amorphous Si3N4 with 4.3 NH2 and 4.3 NH per nm², reaction C6H4N3* + H2O → benzotriazole + OH* at a full inhibitor layer of benzotriazole (bound by benzotriazole + NH2* → C6H4N3* + NH3; 3.4 per nm²), 1.16 nm² cell, gas at 10 Pa | transition-state theory on HSE06-D3(BJ)//r²SCAN+rVV10 (remark: r2SCAN+rVV10 missed its lab check on layers' densities and losses; its edge-sharing tetrahedra may be unusually reactive; one patch of a glass that a learned potential made; the loss may only thin the layer; the saddle covers only part of the step; the slab has a lower form; the top comes before the co-reactant splits) | log10 of the net rate per site in s⁻¹, ignoring competing reactions (150 °C) -15.9 | log10 of the net rate per site in s⁻¹, ignoring competing reactions (250 °C) -12.9 | log10 of the net rate per site in s⁻¹, ignoring competing reactions (350 °C) -10.8 | log10 of the net rate per site in s⁻¹, ignoring competing reactions (450 °C) -9.3
P21/c monoclinic phase of ZrO₂ with Ce dopants occupying 12.5% of cation sites, on a (001) polar-phase template at -2% epitaxial strain, in its own energetically favored orientation, one Zr₂₈Ce₄O₆₄ quasirandom configuration | r²SCAN+rVV10 (remark: the monoclinic phase is strongly distorted) | monoclinic angle 98.2 degrees | volume per cation site 35.16 Å³ | mean in-plane stress (positive if tensile) -6.7 GPa
RhAl (space group Pm3̄m, cubic), substitutional Fe on the Al sublattice at an anti-phase boundary on (110), displacement vector 1/2[11̄1], after lateral displacement from the ideal structure | RPBE on r²SCAN geometries (remark: not checked against measurements) | segregation energy (on the site nearest the fault plane, negative if bound) 0.086 eV
bare C54-TiSi2(001), MoO2Cl2 adsorbed on a full inhibitor layer of butanethiol (bound by BuSH → C4H9S* + H*; 5.1 per nm²), 1.57 nm² cell | r²SCAN+rVV10 (remark: not checked against measurements; the slab has a lower form) | molecular adsorption energy (negative if bound) -0.68 eV
intermediate in the aqueous oxidation of the Si-Ge bond of SiH2F-GeH3 (a cluster model of SiGe) by H2O2, 3 further explicit waters, etchant at 1 mol/L, multistep oxidation; at this point: adduct | ωB97M-V/SMD//B3LYP-D4 | Si-Ge Wiberg bond order (bond to the leaving group) 0.91 | intrinsic atomic orbital charge on the central Si 0.96 e | intrinsic atomic orbital charge on the leaving Ge 0.14 e | Si-O Wiberg bond order (new bond) 0.41
gaseous IrOF, name: fluorooxoiridium | ωB97X-D3(BJ) | Ir-O distance 1.636 Å | Ir-F distance 1.808 Å | F-Ir-O angle 180 degrees
9-cation-layer free-standing (010) slab of C2/m θ-Al₂O₃, indices based on a 11.8 × 2.9 × 5.6 Å unit cell, bare surfaces | one-shot HSE06 on r²SCAN+rVV10 orbitals and geometries (remark: not checked against measurements; the k-mesh can miss a band edge) | ionisation energy (mean of both faces) 7.52 eV | electron affinity (mean of both faces) 2.96 eV | computed band gap (counting any surface states) 4.55 eV
dissociation of Ti(HN(CH₃)₂)(NH₂)* into Ti(NH₂)* and HN(CH₃)₂* on N/Ti-terminated TiN(100) | RPBE//rev-vdW-DF2 | activation barrier from the adsorbed reactant 1.01 eV
SiH(CH₃)₂* → Si(CH₃)₂* + H* on Ir(111) | RPBE//rev-vdW-DF2 (remark: no saddle was found on the path) | energy of the proposed path's top above the adsorbed reactant 0.00 eV
W(100) without adsorbates, one impact of a neutral 25 eV He atom, normal impact, in-plane distance from the aim point 1.18 Å for outermost-layer W and 1.37 Å for W at depth 1.5 Å, sample at 0 K, depths referenced to the topmost host atom, negative outward | r²SCAN molecular dynamics (remark: one trajectory, not a mean) | kinetic energy of the projectile (at 12.3 fs) 18.65 eV | kinetic energy of the projectile (at 14.5 fs) 15.70 eV | kinetic energy of the projectile (at 24.7 fs) 15.39 eV | kinetic energy of the projectile (at 31.7 fs) 3.01 eV | kinetic energy of the projectile (at 33.1 fs) 10.40 eV | kinetic energy of the projectile (at 45.1 fs) 19.58 eV
wurtzite AlN co-doped with Zn (4.17% of cation sites) and Hf (4.17% of cation sites), σ = 0, Al₄₄Zn₂Hf₂N₄₈ SQS (one configuration), homogeneous P reversal, wurtzite → h-BN-like → inverted wurtzite | HSE06 on r²SCAN+rVV10 geometries | computed band gap (at the transition state) 4.27 eV
oxygen vacancy (V_O) close to the interface between amorphous Al₂O₃ and amorphous InGa₃Zn₂O₈, 1.3 Å into the amorphous Al2O3 from interface 2, total charge +1, reaction: H in the O vacancy → the vacancy + H on a nearby anion | r2SCAN meta-GGA (remark: one path at one site in one model; only H's modes are counted; not checked against measurements) | zero-point correction to the forward barrier (with hydrogen) -0.087 eV | zero-point correction to the forward barrier (with deuterium) -0.062 eV | zero-point correction to the reverse barrier (with hydrogen) -0.158 eV | zero-point correction to the reverse barrier (with deuterium) -0.112 eV | zero-point correction to the reaction energy (with hydrogen) 0.071 eV | zero-point correction to the reaction energy (with deuterium) 0.050 eV
the gas-phase dissociation SnH2F → SnH2 + F | r²SCAN-D4//ωB97X-D3(BJ) (remark: not checked against measurements) | bond dissociation energy at 0 K 4.07 eV
zinc-blende AlP (space group F-43m), B on P's site, charge -2, no free-carrier scattering, 1e20 defects/cm³, 300 K, relaxation-time approximation | r²SCAN + T-matrix and Boltzmann transport (remark: this method missed its lab check on dopants that give free carriers; the defect's scattering is probably a little low) | phonon frequency (below which 50% of the heat is carried) 2.8 THz | phonon mean free path (below which 50% of the heat is carried) 240 nm
5-layer stack of BN in Ab Bc Ab Ba Ac stacking, stacking listed bottom to top, anions in uppercase | rev-vdW-DF2 with spin-orbit coupling (remark: not checked against measurements) | mean electrostatic potential at layer 2's atoms minus layer 1's (from the bottom) 157.2 mV | mean electrostatic potential at layer 3's atoms minus layer 2's (from the bottom) -130.9 mV | mean electrostatic potential at layer 4's atoms minus layer 3's (from the bottom) -1.5 mV | mean electrostatic potential at layer 5's atoms minus layer 4's (from the bottom) 105.0 mV
Ti-alloyed polar Pca2₁ Hf₀.₅Zr₀.₅O₂ with Ti on 6.25% of cation sites, on a (111) polar-phase template at +3% epitaxial strain, in its own energetically favored orientation, one Hf₁₅Zr₁₅Ti₂O₆₄ quasirandom configuration | HSE06 on r²SCAN+rVV10 geometries (remark: not checked against measurements) | energy relative to the polar Pca21 film 0.0 meV per formula unit